Q: What does PBE give for ordered Sn0.2Si0.8C (R3m) (under biaxial strain of +3% in the (0001) plane)?
A: The energy relative to the unstrained cell is 29.18 meV/atom and the mean in-plane stress, positive in tension is 12.75 GPa.

Q: What does PBEsol give for WCaO3 (Pm-3m) (under 2 GPa)?
A: The density of states within about 0.2 eV of the Fermi level is 0.316 states/eV per atom.

Task: estimate the rSCAN result for SrAl2B2O7 (R32).
Answer: energy of formation -3.06 eV per atom

Q: What does PBEsol give for cubic TiPbO3 (Pm-3m) (under 4 GPa)?
A: The hole mass (harmonic mean over directions) is 0.406 m_e.